Relaxed structures from a DFT study of interstitial H near the interface of HfO2/SiO2 on Si(110)

They can include metastable forms and reference structures, such as a clean host or a free molecule. Learned potentials proposed many of the starting structures, and made any amorphous part.

A periodic cell (H5Hf34O130Si122, net moment 1 μB), relaxed in r2SCAN:
291
Lattice="10.8885 0 0 0 11.549 0 -0.6497 0.8591 35.8661" pbc="T T T"
Si 2.386 5.856 0.157
Si 8.003 6.002 0.244
Si 6.688 7.974 0.231
Si 2.53 9.868 0.243
Si 6.743 3.962 0.318
Si 1.169 7.913 0.308
Si 7.886 10.034 0.302
Si 2.564 2.138 0.437
Si 1.212 0.227 0.546
Si 6.481 0.373 0.501
Si 8.084 2.049 0.493
Si 1.085 3.944 0.507
Si 3.907 5.967 2.064
Si 5.337 4.074 2.247
Si 9.317 5.985 2.244
Si 5.282 7.913 2.155
Si 3.867 9.807 2.216
Si 9.315 9.857 2.225
Si 3.91 2.188 2.346
Si 10.708 7.919 2.269
Si 5.159 0.214 2.376
Si 10.749 0.176 2.441
Si 9.416 2.103 2.397
Si 10.675 4.06 2.417
Si 2.573 5.993 4.097
Si 6.595 7.902 4.129
Si 6.618 0.191 4.214
Si 7.962 2.123 4.237
Si 2.526 2.169 4.243
Si 6.641 4.08 4.204
Si 7.985 6.006 4.181
Si 1.171 7.899 4.2
Si 2.549 9.804 4.195
Si 7.974 9.815 4.157
Si 1.23 0.198 4.3
Si 1.185 4.097 4.28
Si 5.265 0.211 6.128
Si 3.917 2.148 6.135
Si 5.272 4.074 6.12
Si 3.896 5.989 6.078
Si 9.333 6.004 6.115
Si 5.264 7.902 6.071
Si 10.716 7.909 6.138
Si 3.917 9.825 6.126
Si 9.336 9.826 6.083
Si 10.701 0.204 6.159
Si 9.34 2.136 6.16
Si 10.685 4.079 6.183
Si 1.204 0.209 8.042
Si 6.616 0.219 8.048
Si 2.535 2.156 8.04
Si 2.537 5.968 8.039
Si 7.973 6.002 8.03
Si 6.594 7.909 8.003
Si 7.966 9.827 8.007
Si 7.987 2.142 8.1
Si 1.168 4.062 8.095
Si 6.623 4.067 8.053
Si 1.205 7.919 8.06
Si 2.561 9.837 8.072
Si 5.205 0.246 9.931
Si 9.414 6.012 9.89
Si 5.183 7.878 9.891
Si 9.355 9.84 9.892
Si -0.178 11.746 9.918
Si 9.399 2.136 10.018
Si 3.84 2.175 9.991
Si 5.279 4.049 9.989
Si 3.861 5.933 10.003
Si -0.142 7.935 9.987
Si 3.886 9.844 10.046
Si -0.166 4.088 10.05
Si 7.759 9.855 11.556
Si 6.653 7.837 11.672
Si 6.577 0.293 11.798
Si 6.838 4.05 11.789
Si 8.097 6.015 11.784
Si 1.123 11.733 11.837
Si 2.354 2.186 11.856
Si 1.237 7.891 11.918
Si 8.074 2.079 11.968
Si 2.558 5.971 12.007
Si 2.545 9.849 12.041
Si 1.028 4.097 12.109
H 8.71 9.781 13.158
Si 5.379 4.121 13.532
Si 5.144 0.48 13.628
Si 3.816 2.382 13.611
Si 5.504 8.025 13.652
Si 9.272 6.034 13.807
Si 4.118 6.054 13.825
Si 4.2 9.916 13.788
Si -0.1 11.836 13.822
Si 0.026 7.728 13.904
Si 9.168 1.951 14.109
Si 10.437 4.025 14.103
Si 9.788 9.717 14.302
O 1.188 0.652 14.845
H 5.949 0.787 14.813
O 6.657 8.391 14.78
H 8.287 6.205 14.912
O 3.284 2.84 15.141
O 5.657 3.961 15.202
O 3.566 5.53 15.327
O 1.014 7.523 15.26
O 8.239 1.542 15.441
O 4.124 9.609 15.433
O 0.298 4.267 15.584
O 8.957 9.331 15.681
Si 4.137 4.066 15.859
Si 7.354 9.237 15.965
O 0.764 9.984 16.031
O 6.908 10.802 16.052
Si 1.372 11.475 16.26
Si 1.152 8.49 16.545
Si 7.61 0.608 16.637
O 2.871 11.334 16.82
Si 3.616 9.895 16.918
Si -0.077 4.437 17.135
O 2.612 8.636 17.224
O 7.017 8.475 17.333
O 0.523 0.635 17.396
O 4.078 3.933 17.449
O 9.438 5.286 17.351
O 6.499 1.395 17.544
O 0.107 8.123 17.695
O 8.761 11.678 17.678
O 10.533 3.002 17.816
O 1.078 5.194 17.986
O 4.618 9.989 18.184
Si 0.502 1.819 18.467
O 7.087 5.876 18.629
Si 8.68 5.749 18.68
O 1.965 2.251 19.027
O 9.028 7.349 19.042
Si 6.518 1.788 19.129
Hf 6.86 7.925 19.185
Si 10.527 8.016 19.216
O 7.337 3.144 19.348
Hf 3.669 3.708 19.359
Hf 9.125 11.146 19.525
Si 1.248 5.502 19.594
O 4.785 7.905 19.675
Si 4.253 9.487 19.703
O -0.176 1.125 19.799
O 5.016 2.058 19.775
O 2.83 5.554 19.844
O 7.721 9.614 19.884
O 7.253 0.598 20.002
O 0.574 6.941 19.973
O 10.393 9.441 19.979
O 9.023 5.012 20.083
O 2.747 9.813 20.137
O 0.574 4.308 20.451
O 5.043 4.793 20.482
Hf 7.019 4.552 20.713
O 5.228 10.086 20.844
O 6.727 6.718 21.008
Hf 1.62 1.495 21.117
O 3.013 2.977 21.16
Hf 4.51 6.641 21.431
Hf 6.923 10.756 21.649
O 9.04 11.275 21.558
O 3.189 12.045 21.826
Hf 10.113 4.642 21.917
Hf 4.602 2.115 22.006
O 3.105 7.966 22.02
O 0.743 11.211 22.016
O 6.4 3.075 22.061
O 9.562 7.44 22.077
Hf 10.009 9.426 22.241
Hf 2.506 10.008 22.152
O 8.097 5.019 22.521
O 7.82 9.198 22.621
O 5.676 12.021 22.643
O 9.452 2.866 22.69
O 3.421 5.572 22.799
Hf 7.758 7.115 22.812
O 1.021 2.193 22.862
O 0.964 8.78 22.946
O 0.545 5.543 22.963
O 5.626 7.4 23.102
Hf 10.151 0.877 23.244
Hf 1.799 6.977 23.45
O 3.766 2.897 23.747
Hf 7.59 2.91 23.75
O 3.796 10.021 23.772
O 8.242 0.969 23.897
O 9.814 10.488 23.906
O 5.993 4.691 24.445
Hf 4.027 4.84 24.546
Hf 4.897 8.493 24.623
O 6.304 10.132 24.618
Hf 4.979 11.68 24.588
O 6.057 1.883 24.796
Hf 1.918 2.303 24.766
O 8.357 6.725 24.75
O 3.349 7.126 24.83
O 0.197 1.149 25.024
O 3.14 0.77 25.271
O 2.086 4.288 25.28
O 0.697 6.807 25.351
Hf 8.292 10.54 25.409
O 7.972 3.522 25.646
Hf 7.165 5.45 26.014
O 5.88 7.088 25.999
O 9.731 9.218 26.014
Hf 9.813 7.339 26.12
O 8.88 12.031 26.493
O 4.531 9.245 26.601
O 5.289 11.814 26.644
Hf 6.456 2.349 26.741
O 3.899 5.425 26.654
Hf 1.751 5.686 26.815
O 1.607 2.053 26.898
O 7.381 9.822 27.067
Hf -0.099 12.072 27.058
O 4.406 2.573 27.177
O 8.589 6.147 27.333
Hf 3.266 0.799 27.422
O 6.239 4.283 27.4
O 1.749 10.844 27.383
Hf 4.474 7.346 27.464
O 0.147 4.663 27.567
O 2.463 7.56 27.605
Hf 5.749 10.209 27.93
O -0.097 7.4 27.979
Hf 1.128 9.046 28.261
Hf 4.404 4.185 28.416
O 6.806 1.67 28.532
O -0.424 1.756 28.497
O 2.464 4.562 28.481
O -0.502 10.45 28.466
Hf 1.044 3.046 28.712
O 5.368 8.506 28.946
Hf 9.777 5.674 28.979
O 4.909 6.062 29.031
O 4.31 11.443 29.023
O 2.643 1.836 29.27
O 8.026 11.305 29.63
O 8.255 4.631 29.732
Si 9.487 10.631 29.812
Si 7.308 1.171 29.971
O 0.196 4.348 30.133
O 1.733 8.978 30.074
O 4.698 3.296 30.3
O 9.15 9.158 30.281
Hf 4.112 1.145 30.602
O 8.348 2.198 30.628
O 9.755 6.749 30.643
Hf 5.353 7.214 30.643
O 6.038 0.916 30.93
O -0.496 11.454 30.864
Si 8.172 3.748 31.076
O 7.222 7.503 31.06
Si 8.778 7.897 31.194
O 3.988 8.403 31.373
Si 2.392 8.485 31.488
O 0.421 2.302 31.606
Si 0.053 3.89 31.7
Si 5.189 4.043 31.707
O 4.814 5.588 31.711
O 6.787 3.903 31.886
O 1.797 7.028 31.878
Si -0.234 0.887 32.105
O 9.393 4.083 32.114
O 3.283 11.762 32.114
O 1.106 4.648 32.66
O 9.012 8.367 32.725
O 1.982 9.496 32.67
O 4.411 3.081 32.786
O 9.273 1.121 32.905
Si 2.267 11.018 33.131
O 0.846 11.778 33.094
Si 1.286 6.195 33.156
O -0.183 6.634 33.637
Si 9.579 7.694 34.059
Si 4.335 3.049 34.419
O 2.271 6.416 34.447
Si 8.941 1.154 34.478
O 2.739 10.947 34.693
O 8.409 6.9 34.843
O 8.123 2.497 34.893
O 2.789 3.061 34.892
O 5.096 4.403 34.916
H 5.134 8.806 34.907
O 8.148 11.332 34.851
O 5.017 1.682 34.975
O 10.249 8.844 34.984
O -0.536 1.246 35.221
H -0.513 4.633 35.235

A periodic cell (H5Hf34O130Si122, charge -1), relaxed in r2SCAN:
291
Lattice="10.8885 0 0 0 11.549 0 -0.6497 0.8591 35.8661" pbc="T T T"
Si 2.417 5.847 0.171
Si 6.774 3.952 0.337
Si 8.038 5.989 0.271
Si 1.196 7.904 0.319
Si 6.732 7.966 0.254
Si 2.557 9.861 0.252
Si 7.93 10.027 0.341
Si 1.241 0.226 0.543
Si 6.519 0.365 0.52
Si 8.118 2.043 0.516
Si 2.606 2.128 0.471
Si 1.124 3.933 0.531
Si 3.945 5.956 2.077
Si 5.324 7.9 2.176
Si 3.908 9.795 2.219
Si 5.374 4.062 2.265
Si 9.356 5.969 2.266
Si 10.745 7.906 2.285
Si 9.345 9.842 2.275
Si 5.206 0.197 2.4
Si 10.779 0.163 2.427
Si 9.448 2.091 2.419
Si 3.956 2.172 2.373
Si 10.714 4.045 2.441
Si 2.616 5.977 4.117
Si 6.679 4.066 4.223
Si 8.03 5.987 4.205
Si 1.218 7.888 4.21
Si 6.634 7.883 4.157
Si 2.595 9.791 4.199
Si 8.009 9.796 4.221
Si 1.27 0.18 4.271
Si 6.656 0.177 4.254
Si 2.572 2.147 4.268
Si 8.002 2.112 4.267
Si 1.233 4.076 4.302
Si 10.748 0.183 6.121
Si 5.316 4.052 6.141
Si 3.943 5.97 6.102
Si 9.4 5.982 6.126
Si 5.308 7.887 6.099
Si 3.95 9.802 6.144
Si 9.382 9.806 6.148
Si 5.301 0.191 6.169
Si 3.952 2.132 6.173
Si 9.392 2.117 6.181
Si 10.75 4.055 6.216
Si 10.77 7.892 6.151
Si 8.034 5.984 8.026
Si 6.656 7.88 8.02
Si 1.226 11.736 8.015
Si 6.663 0.198 8.092
Si 2.588 2.11 8.093
Si 8.039 2.119 8.128
Si 1.239 4.039 8.141
Si 6.689 4.058 8.059
Si 2.599 5.957 8.073
Si 1.261 7.902 8.06
Si 2.597 9.828 8.085
Si 8.012 9.808 8.085
Si 9.441 5.991 9.907
Si 5.264 7.892 9.918
Si -0.157 11.718 9.872
Si 3.913 2.144 10.04
Si 5.341 4.035 9.98
Si 3.947 5.932 10.027
Si -0.112 7.912 9.975
Si 9.381 9.816 10.017
Si 5.275 11.759 9.998
Si 9.434 2.105 10.057
Si -0.142 4.063 10.073
Si 3.905 9.845 10.068
Si 1.862 11.713 10.982
Si 6.855 4.037 11.805
Si 8.108 5.998 11.797
Si 6.707 7.86 11.753
Si 2.403 2.221 11.868
Si 1.254 7.845 11.898
Si 6.682 11.771 11.872
Si 8.101 2.077 12.01
Si 2.559 5.925 11.989
Si 2.556 9.777 12.034
Si 8.02 9.804 11.963
Si 1.02 4.075 12.146
H -0.081 0.325 12.337
Si 5.151 0.423 13.617
Si 3.849 2.342 13.618
Si 5.391 4.089 13.554
Si 5.408 7.965 13.663
Si 4.073 5.984 13.806
Si 9.274 6.007 13.817
Si -0.066 7.777 13.797
Si 4.143 9.881 13.767
Si 10.547 11.728 13.784
Si 9.449 9.647 13.881
Si 9.124 1.96 14.191
Si 10.428 4.006 14.167
O 1.142 11.878 14.558
H 5.842 0.71 14.878
H 8.271 6.218 14.9
O 6.396 8.279 14.948
O 3.308 2.761 15.167
O 5.651 3.963 15.237
O 0.843 7.807 15.212
O 3.504 5.469 15.311
O 8.771 9.268 15.355
O 3.959 9.636 15.412
O 8.126 1.587 15.484
O 0.268 4.244 15.672
Si 4.117 4.029 15.857
Si 7.263 9.201 15.935
O 6.854 10.772 16.093
Si 1.249 11.572 16.136
O 0.429 10.191 16.351
Si 7.548 0.593 16.641
Si 0.912 8.662 16.568
O 2.717 11.391 16.78
Si 3.449 9.944 16.883
O 0.527 1.175 16.964
Si -0.121 4.51 17.201
O 2.395 8.744 17.22
O 9.414 5.4 17.371
O 7.121 8.498 17.374
O 4.05 3.933 17.458
O 6.436 1.362 17.566
O -0.072 8.078 17.688
O 8.74 11.681 17.657
O 10.422 3.173 18.045
O 1.069 5.263 18.017
O 4.488 10 18.131
Si 0.478 1.919 18.372
Si 8.634 5.768 18.713
O 7.041 5.885 18.653
O 1.928 2.309 19.01
Si 6.467 1.795 19.129
O 8.966 7.344 19.17
Hf 6.829 7.943 19.194
Si 10.462 8.028 19.238
O 7.269 3.162 19.339
Hf 3.621 3.728 19.352
Hf 9.094 11.153 19.501
O -0.112 0.999 19.613
Si 1.241 5.572 19.618
O 4.747 7.932 19.665
Si 4.197 9.511 19.665
O 4.964 2.062 19.78
O 2.827 5.609 19.871
O 7.686 9.634 19.898
O 7.23 0.625 20.005
O 0.572 7.012 19.994
O 10.351 9.461 19.987
O 8.98 4.991 20.096
O 2.698 9.815 20.142
O 0.567 4.394 20.492
O 5.001 4.782 20.507
Hf 6.978 4.556 20.721
O 5.195 10.136 20.776
O 6.67 6.721 21.022
Hf 1.591 1.476 21.068
O 2.963 2.974 21.153
Hf 4.456 6.644 21.406
O 9.016 11.306 21.544
Hf 6.888 10.772 21.62
O 3.153 12.044 21.795
Hf 10.077 4.677 21.93
Hf 4.564 2.12 21.984
O 3.063 7.974 22.025
O 0.701 11.213 21.997
O 6.369 3.068 22.062
O 9.52 7.444 22.09
Hf 2.463 10.009 22.147
Hf 9.968 9.437 22.233
O 8.052 5.029 22.536
O 7.781 9.216 22.611
O 5.634 12.025 22.635
O 9.427 2.883 22.681
O 0.994 2.173 22.829
O 3.38 5.585 22.803
Hf 7.708 7.128 22.817
O 0.498 5.56 23.008
O 0.92 8.789 22.952
O 5.581 7.416 23.106
Hf 10.121 0.888 23.228
Hf 1.764 6.99 23.46
O 3.735 2.904 23.735
Hf 7.561 2.923 23.746
O 3.761 10.032 23.765
O 8.213 0.986 23.892
O 9.779 10.502 23.897
O 5.961 4.697 24.449
Hf 3.995 4.843 24.538
Hf 4.857 8.504 24.622
O 6.267 10.139 24.622
Hf 4.949 11.691 24.579
Hf 1.886 2.306 24.743
O 6.03 1.89 24.797
O 8.32 6.735 24.756
O 3.312 7.135 24.842
O 0.168 1.158 25.012
O 3.108 0.78 25.259
O 2.057 4.289 25.274
O 0.669 6.822 25.369
Hf 8.259 10.553 25.399
O 7.944 3.531 25.646
Hf 7.134 5.457 26.017
O 5.85 7.095 26.001
O 9.691 9.226 26
Hf 9.779 7.348 26.125
O 8.856 12.039 26.484
O 4.493 9.249 26.606
O 5.252 11.818 26.638
Hf 6.432 2.354 26.739
O 3.876 5.423 26.652
Hf 1.731 5.686 26.809
O 1.582 2.058 26.888
Hf -0.123 12.076 27.048
O 7.352 9.84 27.063
O 4.385 2.577 27.182
O 8.56 6.15 27.337
Hf 3.239 0.805 27.414
O 6.216 4.285 27.407
O 1.725 10.847 27.378
Hf 4.447 7.348 27.464
O 0.125 4.674 27.567
O 2.433 7.556 27.611
Hf 5.716 10.214 27.925
O -0.138 7.421 27.988
Hf 1.106 9.048 28.266
Hf 4.38 4.186 28.423
O 6.795 1.655 28.521
O -0.449 1.762 28.485
O 2.441 4.564 28.479
O 10.363 10.454 28.457
Hf 1.021 3.048 28.708
O 5.354 8.505 28.939
Hf 9.757 5.679 28.983
O 4.887 6.064 29.029
O 4.283 11.447 29.017
O 2.621 1.842 29.264
O 8.009 11.294 29.638
O 8.241 4.626 29.731
Si 9.477 10.634 29.813
Si 7.294 1.164 29.965
O 0.18 4.349 30.13
O 1.72 8.975 30.075
O 4.678 3.299 30.307
O 9.17 9.161 30.301
Hf 4.094 1.148 30.599
O 8.334 2.192 30.622
O 9.738 6.745 30.649
Hf 5.348 7.213 30.642
O -0.502 11.471 30.846
O 6.02 0.915 30.92
Si 8.165 3.741 31.075
O 7.215 7.524 31.054
Si 8.775 7.902 31.208
O 3.982 8.403 31.36
Si 2.386 8.476 31.486
O 0.415 2.301 31.601
Si 0.048 3.889 31.7
Si 5.182 4.039 31.717
O 4.816 5.587 31.711
O 6.781 3.897 31.883
O 1.804 7.015 31.873
Si -0.239 0.885 32.103
O 9.386 4.076 32.111
O 3.281 11.749 32.103
O 1.11 4.64 32.652
O 9.006 8.357 32.742
O 1.983 9.484 32.67
O 4.418 3.077 32.8
O 9.271 1.108 32.909
Si 2.269 11.007 33.13
O 0.848 11.763 33.071
Si 1.294 6.185 33.16
O -0.18 6.622 33.62
Si 9.594 7.684 34.072
Si 4.367 3.04 34.441
O 2.279 6.408 34.445
Si 8.985 1.155 34.497
O 2.748 10.943 34.683
O 8.161 2.492 34.912
O 2.823 3.054 34.915
O 5.136 4.394 34.921
O 8.434 6.885 34.858
H 5.185 8.798 34.923
O 8.223 11.327 34.906
O 5.055 1.673 34.987
O -0.606 8.83 34.982
O -0.462 1.282 35.176
H -0.464 4.618 35.251

A periodic cell (H5Hf34O130Si122, net moment 1 μB), relaxed in r2SCAN:
291
Lattice="10.8885 0 0 0 11.549 0 -0.6497 0.8591 35.8661" pbc="T T T"
Si 2.396 5.849 0.159
Si 6.703 7.967 0.244
Si 2.54 9.862 0.242
Si 6.752 3.955 0.327
Si 8.014 5.992 0.257
Si 1.177 7.906 0.31
Si 7.898 10.028 0.323
Si 1.223 0.223 0.545
Si 6.491 0.368 0.509
Si 8.094 2.042 0.5
Si 2.578 2.131 0.451
Si 1.099 3.937 0.519
Si 3.92 5.958 2.069
Si 5.3 7.903 2.171
Si 3.882 9.797 2.215
Si 5.349 4.064 2.257
Si 9.329 5.974 2.257
Si 10.718 7.91 2.272
Si 9.322 9.845 2.253
Si 5.176 0.202 2.389
Si 10.757 0.165 2.436
Si 9.428 2.093 2.402
Si 3.926 2.176 2.359
Si 10.687 4.05 2.428
Si 2.583 5.981 4.102
Si 6.634 0.181 4.233
Si 7.981 2.115 4.247
Si 6.656 4.068 4.213
Si 8.004 5.992 4.198
Si 1.182 7.887 4.2
Si 6.611 7.888 4.151
Si 2.562 9.79 4.19
Si 7.989 9.803 4.197
Si 1.24 0.181 4.29
Si 2.537 2.154 4.253
Si 1.199 4.084 4.291
Si 5.273 0.197 6.141
Si 10.716 0.188 6.148
Si 3.929 2.136 6.144
Si 5.281 4.062 6.123
Si 3.904 5.975 6.084
Si 9.356 5.984 6.132
Si 5.271 7.885 6.086
Si 10.737 7.891 6.145
Si 3.929 9.81 6.121
Si 9.351 9.806 6.133
Si 9.364 2.127 6.169
Si 10.721 4.065 6.21
Si 1.23 0.196 8.014
Si 7.988 5.981 8.041
Si 6.601 7.879 8.018
Si 7.961 9.798 8.049
Si 6.628 0.201 8.059
Si 2.574 2.132 8.067
Si 7.992 2.131 8.093
Si 6.63 4.05 8.054
Si 1.207 4.05 8.135
Si 2.578 5.963 8.064
Si 1.223 7.9 8.061
Si 2.583 9.819 8.066
Si 10.667 11.751 9.822
Si 9.413 6.01 9.911
Si 3.882 2.125 10.026
Si 9.392 2.145 10.008
Si 5.304 4.02 10.004
Si 3.916 5.925 10.033
Si -0.135 7.933 9.976
Si 5.254 7.878 9.953
Si 3.928 9.823 10.025
Si 9.338 9.826 9.959
Si 5.276 11.754 9.983
Si -0.166 4.084 10.068
Si 2.341 2.133 11.848
Si 6.848 4.023 11.81
Si 8.089 6.001 11.809
Si 6.711 7.887 11.785
Si 1.026 11.589 11.759
Si 1.266 7.855 11.881
Si 8.05 9.834 11.949
H 0.092 10.214 11.852
Si 6.671 11.772 11.868
Si 8.108 2.064 11.988
Si 2.543 5.912 11.99
Si 2.578 9.81 11.983
Si 1.016 4.047 12.13
Si 5.358 4.087 13.532
Si 5.159 0.45 13.627
Si 3.8 2.329 13.596
Si 5.394 7.992 13.69
Si 4.062 5.999 13.808
Si 9.294 6.032 13.812
Si -0.047 7.812 13.795
Si 4.133 9.925 13.774
Si -0.143 11.765 13.76
Si 9.513 9.718 13.868
Si 9.204 1.941 14.138
Si 10.44 4.02 14.164
O 1.243 0.353 14.699
H 5.863 0.763 14.875
H 8.303 6.247 14.905
O 6.372 8.306 14.974
O 3.258 2.776 15.127
O 5.614 3.926 15.201
O 0.864 7.802 15.203
O 3.498 5.469 15.301
O 8.767 9.319 15.299
O 8.225 1.497 15.419
O 3.87 9.707 15.398
O 0.266 4.244 15.665
Si 4.088 4.018 15.848
Si 7.283 9.22 15.94
O 6.846 10.783 16.092
Si 1.263 11.547 16.266
O 0.449 10.155 16.389
Si 7.601 0.58 16.631
Si 0.939 8.624 16.585
Si 3.456 9.921 16.924
O 0.491 1.143 17.04
O 2.709 11.364 16.952
Si -0.12 4.516 17.202
O 2.429 8.688 17.222
O 4.034 3.907 17.439
O 9.414 5.404 17.356
O 7.192 8.5 17.368
O 6.512 1.399 17.536
O 8.775 11.644 17.645
O -0.048 8.027 17.689
O 10.415 3.182 18.042
O 1.073 5.264 18.008
O 4.544 9.938 18.123
Si 0.466 1.94 18.42
O 7.056 5.889 18.642
Si 8.647 5.765 18.711
O 1.929 2.319 19.021
Si 6.505 1.799 19.116
O 8.986 7.338 19.175
Hf 6.853 7.94 19.194
Si 10.485 8.012 19.245
O 7.303 3.164 19.34
Hf 3.648 3.718 19.358
Hf 9.115 11.14 19.506
Si 1.258 5.557 19.615
O -0.124 1.03 19.662
O 4.774 7.909 19.671
Si 4.231 9.487 19.673
O 4.998 2.058 19.759
O 2.844 5.589 19.854
O 7.714 9.626 19.9
O 7.254 0.614 19.984
O 0.594 6.998 20.002
O 10.382 9.455 19.974
O 9.001 4.988 20.09
O 2.732 9.808 20.131
O 0.583 4.377 20.485
O 5.026 4.78 20.503
Hf 7.002 4.552 20.727
O 5.228 10.119 20.775
O 6.705 6.72 21.018
Hf 1.612 1.472 21.081
O 2.995 2.967 21.149
Hf 4.488 6.639 21.421
O 9.035 11.296 21.545
Hf 6.914 10.767 21.627
O 3.179 12.037 21.795
Hf 10.099 4.665 21.93
Hf 4.591 2.112 21.989
O 3.088 7.968 22.021
O 0.726 11.206 21.996
O 6.393 3.062 22.061
O 9.548 7.445 22.091
Hf 2.49 10.002 22.144
Hf 9.995 9.435 22.238
O 8.077 5.026 22.535
O 7.802 9.211 22.614
O 5.657 12.017 22.634
O 9.448 2.877 22.686
O 1.016 2.172 22.833
O 3.401 5.576 22.802
Hf 7.737 7.126 22.817
O 0.947 8.785 22.95
O 0.521 5.551 23.002
O 5.607 7.406 23.105
Hf 10.139 0.883 23.233
Hf 1.784 6.984 23.458
O 3.757 2.894 23.733
Hf 7.582 2.916 23.75
O 3.784 10.025 23.762
O 8.231 0.978 23.889
O 9.799 10.495 23.899
O 5.981 4.689 24.446
Hf 4.015 4.836 24.539
Hf 4.88 8.497 24.623
O 6.288 10.133 24.624
Hf 4.969 11.684 24.582
Hf 1.906 2.3 24.748
O 6.051 1.882 24.797
O 8.339 6.733 24.757
O 3.333 7.129 24.838
O 0.185 1.154 25.014
O 3.127 0.772 25.261
O 2.077 4.282 25.274
O 0.686 6.816 25.365
Hf 8.278 10.543 25.406
O 7.962 3.524 25.649
Hf 7.152 5.451 26.016
O 5.866 7.089 26
O 9.717 9.223 26.008
Hf 9.798 7.344 26.126
O 8.869 12.036 26.486
O 4.512 9.244 26.602
O 5.27 11.812 26.641
Hf 6.449 2.347 26.742
O 3.89 5.419 26.651
Hf 1.745 5.681 26.808
O 1.597 2.052 26.889
O 7.371 9.829 27.068
Hf -0.109 12.072 27.05
O 4.4 2.57 27.18
O 8.576 6.145 27.337
Hf 3.254 0.799 27.415
O 6.232 4.28 27.404
O 1.738 10.842 27.378
Hf 4.46 7.344 27.462
O 0.138 4.668 27.567
O 2.448 7.553 27.609
Hf 5.733 10.208 27.925
O -0.122 7.412 27.989
Hf 1.119 9.045 28.263
Hf 4.394 4.182 28.417
O 6.804 1.653 28.527
O -0.434 1.756 28.49
O 2.455 4.561 28.478
O -0.511 10.452 28.463
Hf 1.035 3.045 28.704
O 5.358 8.504 28.943
Hf 9.769 5.674 28.98
O 4.9 6.06 29.029
O 4.296 11.441 29.019
O 2.633 1.836 29.265
O 8.022 11.293 29.645
O 8.25 4.625 29.733
Si 9.488 10.63 29.816
Si 7.303 1.162 29.971
O 0.189 4.34 30.133
O 1.73 8.977 30.075
O 4.689 3.294 30.304
O 9.178 9.156 30.298
Hf 4.103 1.142 30.595
O 8.342 2.191 30.629
Hf 5.352 7.213 30.638
O 9.748 6.739 30.652
O 6.028 0.913 30.926
O -0.491 11.461 30.858
O 7.22 7.515 31.05
Si 8.169 3.741 31.076
Si 8.779 7.895 31.199
O 3.986 8.399 31.372
Si 2.391 8.48 31.486
O 0.42 2.298 31.619
Si 0.05 3.885 31.701
Si 5.187 4.04 31.708
O 4.817 5.587 31.711
O 6.784 3.896 31.887
O 1.798 7.023 31.878
Si -0.235 0.881 32.109
O 9.389 4.076 32.115
O 3.279 11.759 32.111
O 1.105 4.643 32.659
O 9.002 8.353 32.736
O 1.984 9.488 32.672
O 4.413 3.082 32.795
O 9.27 1.104 32.911
Si 2.267 11.012 33.129
O 0.843 11.766 33.096
Si 1.289 6.189 33.156
O -0.178 6.627 33.641
Si 9.583 7.685 34.066
Si 4.344 3.045 34.426
O 2.275 6.407 34.449
Si 8.956 1.149 34.486
O 2.744 10.942 34.69
O 8.13 2.488 34.9
O 2.8 3.057 34.905
O 5.106 4.398 34.926
O 8.421 6.887 34.859
H 5.145 8.8 34.923
O 8.18 11.324 34.886
O 5.026 1.678 34.985
O -0.632 8.836 34.986
O -0.513 1.265 35.211
H -0.499 4.621 35.249
